Relaxed structures from a DFT study of an adlayer of vtms on Al/Cu-terminated η2-CuAl(001) (axes b < c < a)

They can include metastable forms and reference structures, such as a clean host or a free molecule. Learned potentials proposed many of the starting structures, and made any amorphous part.

A slab (Al60C5Cu55H12Si), relaxed in rev-vdW-DF2 with the first 80 atoms held:
133
Lattice="11.861 0 0 -5.7262 10.3872 0 0 0 30" pbc="T T F"
Al 3.222 1.439 6
Cu 5.719 1.651 6.026
Al -0.295 3.516 6
Cu 2.202 3.728 6.026
Al 8.048 5.594 6
Cu -1.315 5.806 6.026
Al 4.531 7.671 6
Cu 7.028 7.883 6.026
Al 1.013 9.749 6
Cu 3.511 9.961 6.026
Al 8.217 1.863 6.053
Al 4.699 3.94 6.053
Al 1.182 6.018 6.053
Al -2.335 8.095 6.053
Al 6.008 10.173 6.053
Cu 1.074 1.818 7.314
Cu 9.417 3.895 7.314
Cu 5.9 5.973 7.314
Cu 2.382 8.05 7.314
Cu -1.135 10.128 7.314
Cu 10.333 1.429 7.399
Cu 6.815 3.507 7.399
Cu 3.298 5.584 7.399
Cu -0.219 7.662 7.399
Cu -3.737 9.739 7.399
Al 5.745 1.694 8.638
Al 2.228 3.772 8.638
Al -1.29 5.849 8.638
Al 7.054 7.926 8.638
Al 3.536 10.004 8.638
Al 2.954 0.985 8.86
Al -0.563 3.063 8.86
Al 7.78 5.14 8.86
Al 4.263 7.217 8.86
Al 0.745 9.295 8.86
Al 0.163 0.276 9.083
Al 8.507 2.353 9.083
Al 4.989 4.431 9.083
Al 1.472 6.508 9.083
Al -2.046 8.586 9.083
Cu 7.436 0.541 10.321
Cu 3.919 2.618 10.321
Cu 0.401 4.696 10.321
Cu -3.116 6.773 10.321
Cu 5.227 8.851 10.321
Cu 4.834 0.152 10.406
Cu 1.317 2.229 10.406
Cu -2.201 4.307 10.406
Cu 6.143 6.384 10.406
Cu 2.625 8.462 10.406
Al 9.552 0.107 11.668
Cu 0.189 0.319 11.694
Al 2.686 0.531 11.72
Al 6.035 2.185 11.668
Cu 8.532 2.397 11.694
Al -0.832 2.608 11.72
Al 2.517 4.262 11.668
Cu 5.015 4.474 11.694
Al 7.512 4.686 11.72
Al -1 6.34 11.668
Cu 1.497 6.551 11.694
Al 3.995 6.763 11.72
Al -4.518 8.417 11.668
Cu -2.02 8.629 11.694
Al 0.477 8.841 11.72
Cu 7.404 0.486 12.982
Cu 3.886 2.564 12.982
Cu 0.369 4.641 12.982
Cu -3.148 6.718 12.982
Cu 5.195 8.796 12.982
Cu 4.802 0.097 13.067
Cu 1.284 2.175 13.067
Cu -2.233 4.252 13.067
Cu 6.111 6.33 13.067
Cu 2.593 8.407 13.067
Al 0.214 0.362 14.305
Al 8.557 2.44 14.305
Al 5.04 4.517 14.305
Al 1.523 6.595 14.305
Al -1.995 8.672 14.305
Al 5.788 1.76 14.53
Al 2.287 3.845 14.519
Al 7.095 7.992 14.528
Al 3.58 10.071 14.522
Al -1.301 5.873 14.606
Al -0.52 3.072 14.72
Al 7.768 5.2 14.744
Al 0.779 9.343 14.732
Al 2.985 1.032 14.754
Al 4.282 7.26 14.752
Cu 0.623 5.099 16.042
Cu -0.257 7.519 16.003
Cu 10.241 1.283 16.069
Cu 6.741 3.366 16.072
Cu 3.169 5.473 16.093
Cu -3.819 9.598 16.065
Cu 7.703 0.98 16.181
Cu 4.172 3.056 16.171
Cu -2.832 7.195 16.183
Cu 5.475 9.272 16.172
Al 0.577 0.989 17.114
Al 8.971 3.129 17.119
Al 5.401 5.138 17.109
Al -1.618 9.266 17.107
Cu -0.465 3.221 17.2
Cu 7.899 5.306 17.241
Cu 0.821 9.425 17.218
Al 3.24 9.502 17.231
Cu 3.042 1.139 17.256
Al 5.518 1.297 17.295
Al 1.984 3.42 17.291
Cu 4.322 7.34 17.256
Al 6.831 7.533 17.303
Al -1.379 5.598 17.632
Al 1.721 7.017 17.609
H 1.368 5.28 19.382
C -0.562 6.28 19.357
C 0.977 6.323 19.364
H -0.985 7.297 19.481
H 4.022 7.54 20.045
H 1.567 9.529 20.105
H -0.96 5.671 20.191
H 3.885 5.945 20.817
C 3.572 6.999 20.895
Si 1.69 7.148 20.903
C 1.198 8.967 20.979
H 0.103 9.085 21.008
H 4.007 7.409 21.819
H 1.608 9.444 21.883
H 1.294 5.22 22.45
C 1.037 6.291 22.452
H -0.058 6.373 22.527
H 1.469 6.737 23.361

A slab (Al60C5Cu55H12Si), relaxed in rev-vdW-DF2 with the first 80 atoms held:
133
Lattice="11.861 0 0 -5.7262 10.3872 0 0 0 30" pbc="T T F"
Al 3.222 1.439 6
Cu 5.719 1.651 6.026
Al -0.295 3.516 6
Cu 2.202 3.728 6.026
Al 8.048 5.594 6
Cu -1.315 5.806 6.026
Al 4.531 7.671 6
Cu 7.028 7.883 6.026
Al 1.013 9.749 6
Cu 3.511 9.961 6.026
Al 8.217 1.863 6.053
Al 4.699 3.94 6.053
Al 1.182 6.018 6.053
Al -2.335 8.095 6.053
Al 6.008 10.173 6.053
Cu 1.074 1.818 7.314
Cu 9.417 3.895 7.314
Cu 5.9 5.973 7.314
Cu 2.382 8.05 7.314
Cu -1.135 10.128 7.314
Cu 10.333 1.429 7.399
Cu 6.815 3.507 7.399
Cu 3.298 5.584 7.399
Cu -0.219 7.662 7.399
Cu -3.737 9.739 7.399
Al 5.745 1.694 8.638
Al 2.228 3.772 8.638
Al -1.29 5.849 8.638
Al 7.054 7.926 8.638
Al 3.536 10.004 8.638
Al 2.954 0.985 8.86
Al -0.563 3.063 8.86
Al 7.78 5.14 8.86
Al 4.263 7.217 8.86
Al 0.745 9.295 8.86
Al 0.163 0.276 9.083
Al 8.507 2.353 9.083
Al 4.989 4.431 9.083
Al 1.472 6.508 9.083
Al -2.046 8.586 9.083
Cu 7.436 0.541 10.321
Cu 3.919 2.618 10.321
Cu 0.401 4.696 10.321
Cu -3.116 6.773 10.321
Cu 5.227 8.851 10.321
Cu 4.834 0.152 10.406
Cu 1.317 2.229 10.406
Cu -2.201 4.307 10.406
Cu 6.143 6.384 10.406
Cu 2.625 8.462 10.406
Al 9.552 0.107 11.668
Cu 0.189 0.319 11.694
Al 2.686 0.531 11.72
Al 6.035 2.185 11.668
Cu 8.532 2.397 11.694
Al -0.832 2.608 11.72
Al 2.517 4.262 11.668
Cu 5.015 4.474 11.694
Al 7.512 4.686 11.72
Al -1 6.34 11.668
Cu 1.497 6.551 11.694
Al 3.995 6.763 11.72
Al -4.518 8.417 11.668
Cu -2.02 8.629 11.694
Al 0.477 8.841 11.72
Cu 7.404 0.486 12.982
Cu 3.886 2.564 12.982
Cu 0.369 4.641 12.982
Cu -3.148 6.718 12.982
Cu 5.195 8.796 12.982
Cu 4.802 0.097 13.067
Cu 1.284 2.175 13.067
Cu -2.233 4.252 13.067
Cu 6.111 6.33 13.067
Cu 2.593 8.407 13.067
Al 0.214 0.362 14.305
Al 8.557 2.44 14.305
Al 5.04 4.517 14.305
Al 1.523 6.595 14.305
Al -1.995 8.672 14.305
Al 2.263 3.859 14.519
Al -1.253 5.919 14.53
Al 7.091 7.997 14.522
Al 3.573 10.071 14.528
Al 5.771 1.696 14.605
Al 2.942 1.028 14.72
Al 7.806 5.193 14.732
Al 0.804 9.313 14.744
Al -0.537 3.112 14.754
Al 4.291 7.255 14.752
Cu 4.165 3.007 16.043
Cu 6.709 3.405 16.002
Cu 10.25 1.289 16.065
Cu 3.264 5.416 16.094
Cu -0.306 7.528 16.072
Cu -3.82 9.588 16.069
Cu 7.669 0.993 16.182
Cu 0.662 5.129 16.171
Cu -2.86 7.219 16.182
Cu 5.477 9.27 16.172
Al 0.588 0.982 17.114
Al 8.896 3.056 17.106
Al 1.893 7.209 17.109
Al -1.59 9.367 17.119
Cu 3.046 1.147 17.2
Cu 7.859 5.269 17.218
Al 6.758 7.424 17.231
Cu 0.834 9.478 17.241
Cu -0.471 3.214 17.256
Al 2.038 3.389 17.291
Al -1.528 5.458 17.294
Cu 4.342 7.328 17.257
Al 3.299 9.618 17.303
Al 5.569 1.493 17.631
Al 5.315 4.893 17.611
C 5.776 2.535 19.356
H 3.971 3.747 19.39
C 5.073 3.905 19.367
H 6.871 2.653 19.48
H 7.607 5.957 20.102
H 4.684 7.16 20.057
H 5.434 1.892 20.189
H 3.353 6.272 20.832
Si 5.462 4.923 20.906
C 4.428 6.503 20.905
H 7.924 4.46 21.004
C 7.294 5.363 20.976
H 4.583 7.079 21.831
H 7.519 5.953 21.88
H 5.629 3.014 22.525
H 3.967 3.644 22.454
C 5.03 3.934 22.454
H 5.216 4.525 23.364

A slab (Al60C5Cu55H12Si), relaxed in rev-vdW-DF2 with the first 80 atoms held:
133
Lattice="11.861 0 0 -5.7262 10.3872 0 0 0 30" pbc="T T F"
Al 3.222 1.439 6
Cu 5.719 1.651 6.026
Al -0.295 3.516 6
Cu 2.202 3.728 6.026
Al 8.048 5.594 6
Cu -1.315 5.806 6.026
Al 4.531 7.671 6
Cu 7.028 7.883 6.026
Al 1.013 9.749 6
Cu 3.511 9.961 6.026
Al 8.217 1.863 6.053
Al 4.699 3.94 6.053
Al 1.182 6.018 6.053
Al -2.335 8.095 6.053
Al 6.008 10.173 6.053
Cu 1.074 1.818 7.314
Cu 9.417 3.895 7.314
Cu 5.9 5.973 7.314
Cu 2.382 8.05 7.314
Cu -1.135 10.128 7.314
Cu 10.333 1.429 7.399
Cu 6.815 3.507 7.399
Cu 3.298 5.584 7.399
Cu -0.219 7.662 7.399
Cu -3.737 9.739 7.399
Al 5.745 1.694 8.638
Al 2.228 3.772 8.638
Al -1.29 5.849 8.638
Al 7.054 7.926 8.638
Al 3.536 10.004 8.638
Al 2.954 0.985 8.86
Al -0.563 3.063 8.86
Al 7.78 5.14 8.86
Al 4.263 7.217 8.86
Al 0.745 9.295 8.86
Al 0.163 0.276 9.083
Al 8.507 2.353 9.083
Al 4.989 4.431 9.083
Al 1.472 6.508 9.083
Al -2.046 8.586 9.083
Cu 7.436 0.541 10.321
Cu 3.919 2.618 10.321
Cu 0.401 4.696 10.321
Cu -3.116 6.773 10.321
Cu 5.227 8.851 10.321
Cu 4.834 0.152 10.406
Cu 1.317 2.229 10.406
Cu -2.201 4.307 10.406
Cu 6.143 6.384 10.406
Cu 2.625 8.462 10.406
Al 9.552 0.107 11.668
Cu 0.189 0.319 11.694
Al 2.686 0.531 11.72
Al 6.035 2.185 11.668
Cu 8.532 2.397 11.694
Al -0.832 2.608 11.72
Al 2.517 4.262 11.668
Cu 5.015 4.474 11.694
Al 7.512 4.686 11.72
Al -1 6.34 11.668
Cu 1.497 6.551 11.694
Al 3.995 6.763 11.72
Al -4.518 8.417 11.668
Cu -2.02 8.629 11.694
Al 0.477 8.841 11.72
Cu 7.404 0.486 12.982
Cu 3.886 2.564 12.982
Cu 0.369 4.641 12.982
Cu -3.148 6.718 12.982
Cu 5.195 8.796 12.982
Cu 4.802 0.097 13.067
Cu 1.284 2.175 13.067
Cu -2.233 4.252 13.067
Cu 6.111 6.33 13.067
Cu 2.593 8.407 13.067
Al 0.214 0.362 14.305
Al 8.557 2.44 14.305
Al 5.04 4.517 14.305
Al 1.523 6.595 14.305
Al -1.995 8.672 14.305
Al 5.803 1.772 14.514
Al -1.248 5.915 14.527
Al 7.097 7.995 14.522
Al 3.58 10.067 14.534
Al 2.219 3.797 14.603
Al 2.999 0.999 14.72
Al -0.574 3.126 14.746
Al 4.3 7.261 14.732
Al 0.776 9.34 14.75
Al 7.797 5.183 14.754
Cu 3.257 5.443 16.004
Cu 10.261 1.291 16.07
Cu 4.144 3.03 16.066
Cu 6.686 3.391 16.102
Cu -0.305 7.523 16.061
Cu -3.829 9.594 16.067
Cu 7.691 0.976 16.164
Cu 0.686 5.125 16.192
Cu -2.873 7.194 16.17
Cu 5.496 9.297 16.186
Al 0.633 1.062 17.112
Al 8.925 3.065 17.101
Al 1.893 7.189 17.109
Al -1.634 9.295 17.122
Cu 3.057 1.143 17.192
Cu -0.44 3.234 17.245
Cu 4.332 7.358 17.209
Al 6.754 7.426 17.234
Al 5.507 1.336 17.279
Cu 7.833 5.262 17.26
Al -1.517 5.46 17.303
Cu 0.832 9.447 17.251
Al 3.305 9.61 17.301
Al 2.144 3.562 17.631
Al 5.229 4.915 17.605
C 3.018 3.92 19.427
C 4.354 4.694 19.427
H 4.137 5.769 19.61
H 6.767 2.351 19.651
H 3.161 2.885 19.795
H 7.635 5.238 20.015
H 2.281 4.386 20.107
H 5.295 1.696 20.423
C 6.125 2.411 20.547
Si 5.507 4.175 20.821
C 7.002 5.322 20.914
H 6.696 6.376 21.005
H 6.729 2.063 21.401
H 7.629 5.078 21.787
H 3.728 3.557 22.475
C 4.596 4.233 22.472
H 4.229 5.249 22.682
H 5.257 3.937 23.302

A slab (Al60C10Cu55H24Si2), relaxed in rev-vdW-DF2 with the first 80 atoms held:
151
Lattice="11.861 0 0 -5.7262 10.3872 0 0 0 30" pbc="T T F"
Al 3.222 1.439 6
Cu 5.719 1.651 6.026
Al -0.295 3.516 6
Cu 2.202 3.728 6.026
Al 8.048 5.594 6
Cu -1.315 5.806 6.026
Al 4.531 7.671 6
Cu 7.028 7.883 6.026
Al 1.013 9.749 6
Cu 3.511 9.961 6.026
Al 8.217 1.863 6.053
Al 4.699 3.94 6.053
Al 1.182 6.018 6.053
Al -2.335 8.095 6.053
Al 6.008 10.173 6.053
Cu 1.074 1.818 7.314
Cu 9.417 3.895 7.314
Cu 5.9 5.973 7.314
Cu 2.382 8.05 7.314
Cu -1.135 10.128 7.314
Cu 10.333 1.429 7.399
Cu 6.815 3.507 7.399
Cu 3.298 5.584 7.399
Cu -0.219 7.662 7.399
Cu -3.737 9.739 7.399
Al 5.745 1.694 8.638
Al 2.228 3.772 8.638
Al -1.29 5.849 8.638
Al 7.054 7.926 8.638
Al 3.536 10.004 8.638
Al 2.954 0.985 8.86
Al -0.563 3.063 8.86
Al 7.78 5.14 8.86
Al 4.263 7.217 8.86
Al 0.745 9.295 8.86
Al 0.163 0.276 9.083
Al 8.507 2.353 9.083
Al 4.989 4.431 9.083
Al 1.472 6.508 9.083
Al -2.046 8.586 9.083
Cu 7.436 0.541 10.321
Cu 3.919 2.618 10.321
Cu 0.401 4.696 10.321
Cu -3.116 6.773 10.321
Cu 5.227 8.851 10.321
Cu 4.834 0.152 10.406
Cu 1.317 2.229 10.406
Cu -2.201 4.307 10.406
Cu 6.143 6.384 10.406
Cu 2.625 8.462 10.406
Al 9.552 0.107 11.668
Cu 0.189 0.319 11.694
Al 2.686 0.531 11.72
Al 6.035 2.185 11.668
Cu 8.532 2.397 11.694
Al -0.832 2.608 11.72
Al 2.517 4.262 11.668
Cu 5.015 4.474 11.694
Al 7.512 4.686 11.72
Al -1 6.34 11.668
Cu 1.497 6.551 11.694
Al 3.995 6.763 11.72
Al -4.518 8.417 11.668
Cu -2.02 8.629 11.694
Al 0.477 8.841 11.72
Cu 7.404 0.486 12.982
Cu 3.886 2.564 12.982
Cu 0.369 4.641 12.982
Cu -3.148 6.718 12.982
Cu 5.195 8.796 12.982
Cu 4.802 0.097 13.067
Cu 1.284 2.175 13.067
Cu -2.233 4.252 13.067
Cu 6.111 6.33 13.067
Cu 2.593 8.407 13.067
Al 0.214 0.362 14.305
Al 8.557 2.44 14.305
Al 5.04 4.517 14.305
Al 1.523 6.595 14.305
Al -1.995 8.672 14.305
Al 5.78 1.76 14.525
Al 2.268 3.834 14.525
Al 7.109 8.02 14.497
Al -1.26 5.842 14.612
Al 3.516 10.026 14.612
Al 2.97 1.013 14.748
Al -0.501 3.076 14.712
Al 7.766 5.18 14.718
Al 4.305 7.224 14.718
Al 0.727 9.356 14.712
Cu 10.291 1.293 15.991
Cu -2.872 7.158 16.042
Cu -0.318 7.559 15.991
Cu 5.447 9.251 16.043
Cu 6.727 3.351 16.064
Cu 3.205 5.431 16.064
Cu -3.825 9.589 16.106
Cu 7.714 0.974 16.188
Cu 4.154 3.016 16.159
Cu 0.647 5.148 16.188
Al 8.962 3.092 17.096
Al 5.401 5.128 17.112
Al 1.899 7.263 17.097
Cu 2.997 1.058 17.248
Al 5.449 1.19 17.247
Cu -0.496 3.23 17.186
Al 1.929 3.269 17.247
Cu 7.871 5.293 17.197
Cu 4.353 7.371 17.198
Al 6.84 7.565 17.25
Cu 0.86 9.435 17.186
Al 0.405 0.769 17.589
Al -1.455 5.641 17.622
Al -1.731 9.035 17.589
Al 3.434 9.759 17.623
C 9.925 0.085 19.359
C 11.465 0.164 19.35
H 9.505 1.116 19.366
C -1.2 6.653 19.359
H -0.095 6.783 19.368
C -1.875 8.04 19.351
H -2.962 7.948 19.545
H 6.183 9.554 19.544
H -0.956 3.364 20.017
H 8.061 4.697 20.043
H 1.205 9.084 20.02
H 3.76 7.254 20.053
H -0.024 0.83 20.152
H -1.47 8.687 20.153
H 6.97 0.296 20.793
H 0.417 4.176 20.799
C -0.669 4.001 20.871
C 8.387 5.258 20.936
Si -1.625 5.63 20.887
C 4.086 7.814 20.947
Si 3.509 9.61 20.889
C 1.621 9.65 20.871
H 7.785 6.18 20.983
H 5.184 7.739 21
H -0.855 3.425 21.792
H 8.135 4.651 21.821
H 3.674 7.3 21.83
H 1.208 9.212 21.794
C 9.834 0.106 22.445
C -1.154 6.582 22.445
H 10.933 0.105 22.51
H 9.498 1.155 22.453
H -0.075 6.803 22.458
H -1.692 7.54 22.509
H -1.389 6.003 23.351
H 3.716 10.007 23.352

A slab (Al60C10Cu55H24Si2), relaxed in rev-vdW-DF2 with the first 80 atoms held:
151
Lattice="11.861 0 0 -5.7262 10.3872 0 0 0 30" pbc="T T F"
Al 3.222 1.439 6
Cu 5.719 1.651 6.026
Al -0.295 3.516 6
Cu 2.202 3.728 6.026
Al 8.048 5.594 6
Cu -1.315 5.806 6.026
Al 4.531 7.671 6
Cu 7.028 7.883 6.026
Al 1.013 9.749 6
Cu 3.511 9.961 6.026
Al 8.217 1.863 6.053
Al 4.699 3.94 6.053
Al 1.182 6.018 6.053
Al -2.335 8.095 6.053
Al 6.008 10.173 6.053
Cu 1.074 1.818 7.314
Cu 9.417 3.895 7.314
Cu 5.9 5.973 7.314
Cu 2.382 8.05 7.314
Cu -1.135 10.128 7.314
Cu 10.333 1.429 7.399
Cu 6.815 3.507 7.399
Cu 3.298 5.584 7.399
Cu -0.219 7.662 7.399
Cu -3.737 9.739 7.399
Al 5.745 1.694 8.638
Al 2.228 3.772 8.638
Al -1.29 5.849 8.638
Al 7.054 7.926 8.638
Al 3.536 10.004 8.638
Al 2.954 0.985 8.86
Al -0.563 3.063 8.86
Al 7.78 5.14 8.86
Al 4.263 7.217 8.86
Al 0.745 9.295 8.86
Al 0.163 0.276 9.083
Al 8.507 2.353 9.083
Al 4.989 4.431 9.083
Al 1.472 6.508 9.083
Al -2.046 8.586 9.083
Cu 7.436 0.541 10.321
Cu 3.919 2.618 10.321
Cu 0.401 4.696 10.321
Cu -3.116 6.773 10.321
Cu 5.227 8.851 10.321
Cu 4.834 0.152 10.406
Cu 1.317 2.229 10.406
Cu -2.201 4.307 10.406
Cu 6.143 6.384 10.406
Cu 2.625 8.462 10.406
Al 9.552 0.107 11.668
Cu 0.189 0.319 11.694
Al 2.686 0.531 11.72
Al 6.035 2.185 11.668
Cu 8.532 2.397 11.694
Al -0.832 2.608 11.72
Al 2.517 4.262 11.668
Cu 5.015 4.474 11.694
Al 7.512 4.686 11.72
Al -1 6.34 11.668
Cu 1.497 6.551 11.694
Al 3.995 6.763 11.72
Al -4.518 8.417 11.668
Cu -2.02 8.629 11.694
Al 0.477 8.841 11.72
Cu 7.404 0.486 12.982
Cu 3.886 2.564 12.982
Cu 0.369 4.641 12.982
Cu -3.148 6.718 12.982
Cu 5.195 8.796 12.982
Cu 4.802 0.097 13.067
Cu 1.284 2.175 13.067
Cu -2.233 4.252 13.067
Cu 6.111 6.33 13.067
Cu 2.593 8.407 13.067
Al 0.214 0.362 14.305
Al 8.557 2.44 14.305
Al 5.04 4.517 14.305
Al 1.523 6.595 14.305
Al -1.995 8.672 14.305
Al 2.264 3.858 14.508
Al -1.248 5.919 14.527
Al 7.111 8 14.508
Al 5.772 1.688 14.61
Al 3.518 10.024 14.61
Al 2.935 1.015 14.713
Al -0.533 3.109 14.73
Al 7.806 5.189 14.73
Al 4.298 7.216 14.713
Al 0.758 9.316 14.719
Cu 10.293 1.282 16.002
Cu 4.148 2.985 16.032
Cu 6.705 3.401 16.002
Cu 5.437 9.229 16.032
Cu 3.245 5.406 16.086
Cu -0.3 7.526 16.068
Cu -3.868 9.607 16.087
Cu 7.695 0.98 16.185
Cu 0.666 5.133 16.173
Cu -2.861 7.216 16.173
Al 8.9 3.02 17.098
Al 1.938 7.281 17.097
Al -1.595 9.367 17.097
Cu 2.992 1.117 17.189
Cu -0.485 3.184 17.212
Al 1.966 3.297 17.225
Cu 7.848 5.267 17.212
Cu 4.359 7.314 17.189
Al 6.764 7.469 17.226
Cu 0.86 9.49 17.211
Al -1.531 5.442 17.279
Al 0.416 0.763 17.592
Al 5.573 1.491 17.628
Al 5.292 4.888 17.591
Al 3.441 9.755 17.627
C 11.549 0.054 19.345
H 3.918 3.75 19.343
C 5.021 3.909 19.345
H 6.217 9.398 19.345
C 10.009 0.011 19.356
C 5.728 2.54 19.357
H 9.589 1.025 19.507
H 6.819 2.663 19.508
H 2.724 1.345 19.978
H 4.683 7.191 19.976
H 0.218 3.247 20.117
H 7.558 5.917 20.122
H 5.366 1.898 20.182
H 3.895 9.771 20.182
H 3.296 6.344 20.698
H -3.075 10.11 20.704
C 2.311 0.765 20.822
C 4.372 6.549 20.819
Si 0.425 0.863 20.881
Si 5.369 4.946 20.881
C -0.103 2.67 21.001
C 7.206 5.357 21.006
H -1.198 2.768 21.08
H 7.821 4.446 21.087
H 2.759 1.161 21.747
H 4.5 7.134 21.744
H 0.338 3.148 21.89
H 7.408 5.975 21.895
H 3.778 3.744 22.389
C 4.852 3.99 22.424
H 6.273 9.28 22.392
C 5.97 10.339 22.425
H 5.408 3.045 22.519
H 4.874 10.371 22.519
H 0.264 0.396 23.337
H 5.032 4.579 23.337

A slab (Al60C10Cu55H24Si2), relaxed in rev-vdW-DF2 with the first 80 atoms held:
151
Lattice="11.861 0 0 -5.7262 10.3872 0 0 0 30" pbc="T T F"
Al 3.222 1.439 6
Cu 5.719 1.651 6.026
Al -0.295 3.516 6
Cu 2.202 3.728 6.026
Al 8.048 5.594 6
Cu -1.315 5.806 6.026
Al 4.531 7.671 6
Cu 7.028 7.883 6.026
Al 1.013 9.749 6
Cu 3.511 9.961 6.026
Al 8.217 1.863 6.053
Al 4.699 3.94 6.053
Al 1.182 6.018 6.053
Al -2.335 8.095 6.053
Al 6.008 10.173 6.053
Cu 1.074 1.818 7.314
Cu 9.417 3.895 7.314
Cu 5.9 5.973 7.314
Cu 2.382 8.05 7.314
Cu -1.135 10.128 7.314
Cu 10.333 1.429 7.399
Cu 6.815 3.507 7.399
Cu 3.298 5.584 7.399
Cu -0.219 7.662 7.399
Cu -3.737 9.739 7.399
Al 5.745 1.694 8.638
Al 2.228 3.772 8.638
Al -1.29 5.849 8.638
Al 7.054 7.926 8.638
Al 3.536 10.004 8.638
Al 2.954 0.985 8.86
Al -0.563 3.063 8.86
Al 7.78 5.14 8.86
Al 4.263 7.217 8.86
Al 0.745 9.295 8.86
Al 0.163 0.276 9.083
Al 8.507 2.353 9.083
Al 4.989 4.431 9.083
Al 1.472 6.508 9.083
Al -2.046 8.586 9.083
Cu 7.436 0.541 10.321
Cu 3.919 2.618 10.321
Cu 0.401 4.696 10.321
Cu -3.116 6.773 10.321
Cu 5.227 8.851 10.321
Cu 4.834 0.152 10.406
Cu 1.317 2.229 10.406
Cu -2.201 4.307 10.406
Cu 6.143 6.384 10.406
Cu 2.625 8.462 10.406
Al 9.552 0.107 11.668
Cu 0.189 0.319 11.694
Al 2.686 0.531 11.72
Al 6.035 2.185 11.668
Cu 8.532 2.397 11.694
Al -0.832 2.608 11.72
Al 2.517 4.262 11.668
Cu 5.015 4.474 11.694
Al 7.512 4.686 11.72
Al -1 6.34 11.668
Cu 1.497 6.551 11.694
Al 3.995 6.763 11.72
Al -4.518 8.417 11.668
Cu -2.02 8.629 11.694
Al 0.477 8.841 11.72
Cu 7.404 0.486 12.982
Cu 3.886 2.564 12.982
Cu 0.369 4.641 12.982
Cu -3.148 6.718 12.982
Cu 5.195 8.796 12.982
Cu 4.802 0.097 13.067
Cu 1.284 2.175 13.067
Cu -2.233 4.252 13.067
Cu 6.111 6.33 13.067
Cu 2.593 8.407 13.067
Al 0.214 0.362 14.305
Al 8.557 2.44 14.305
Al 5.04 4.517 14.305
Al 1.523 6.595 14.305
Al -1.995 8.672 14.305
Al 5.797 1.768 14.513
Al 7.093 8.015 14.509
Al 3.578 10.071 14.531
Al 2.215 3.789 14.607
Al -1.261 5.85 14.602
Al 2.992 0.988 14.724
Al -0.551 3.086 14.716
Al 7.76 5.169 14.714
Al 4.298 7.259 14.725
Al 0.772 9.341 14.728
Cu 3.252 5.442 15.99
Cu -2.888 7.138 16.032
Cu -0.334 7.558 16
Cu 10.257 1.294 16.067
Cu 4.133 3.005 16.066
Cu 6.681 3.37 16.1
Cu -3.782 9.555 16.099
Cu 7.69 0.982 16.165
Cu 0.662 5.137 16.181
Cu 5.497 9.297 16.176
Al 0.645 1.053 17.096
Al 8.968 3.142 17.081
Al 1.856 7.177 17.094
Cu 3.069 1.07 17.201
Al 5.47 1.245 17.245
Cu -0.432 3.249 17.206
Cu 7.807 5.273 17.189
Cu 4.328 7.358 17.194
Al 6.79 7.455 17.226
Cu 0.808 9.425 17.212
Al 3.292 9.607 17.285
Al 2.139 3.57 17.629
Al 5.234 4.919 17.577
Al -1.47 5.623 17.597
Al -1.738 9.018 17.625
C -1.295 6.625 19.34
C 3.027 3.963 19.412
C 4.346 4.764 19.397
H -3.086 7.86 19.392
C -1.983 8.004 19.369
H 4.109 5.84 19.546
H -0.202 6.727 19.492
H 6.953 2.639 19.599
H 3.194 2.941 19.799
H 3.363 0.783 20.049
H 7.565 5.549 20.015
H 2.284 4.423 20.089
H 0.654 9.839 20.09
H -1.663 5.97 20.153
H 5.516 1.847 20.304
C 6.288 2.614 20.479
Si 5.526 4.31 20.794
C 6.921 5.575 20.911
Si -1.555 8.965 20.93
C 3.183 0.186 20.959
H 6.53 6.602 21.007
C 0.299 9.308 20.989
H -3.624 10.361 20.998
H 0.865 8.365 21.062
H 6.891 2.275 21.337
H 3.434 0.812 21.83
H 7.561 5.377 21.786
H 0.562 9.923 21.864
H 3.793 3.516 22.42
C 4.604 4.26 22.439
H -1.463 7.019 22.511
H -3.088 7.74 22.484
C -2.012 7.972 22.468
H 4.152 5.238 22.668
H 5.282 4 23.266
H -1.774 8.537 23.383
